First-principles data

According to PBEsol, tetragonal Ti4MnMoNi2 (P4/mmm) has a density of states within about 0.2 eV of the Fermi level of 0.777 states/eV per atom, a shear modulus (Hill average) of 55.87 GPa, a Young's modulus (Hill average) of 152.0 GPa, an elastic constant C11 of 261.0 GPa, an elastic constant C12 of 176.4 GPa and an elastic constant C13 of 115.3 GPa. According to TPSS, trigonal HfZrMoTe6 (P3m1) has a density of states within about 0.2 eV of the Fermi level of 0.422 states/eV per atom. According to BLYP, monoclinic Cu2ZnGeSTe3 (Cm) has a density of states within about 0.2 eV of the Fermi level of 0.071 states/eV per atom. At the HISS level, rhombohedral Mn3Fe2Co2 (R3m) (remark: doubtful: the run may have ended in a false, metastable or unconverged electronic or spin state) shows a density of states within about 0.2 eV of the Fermi level of 0.678 states/eV per atom.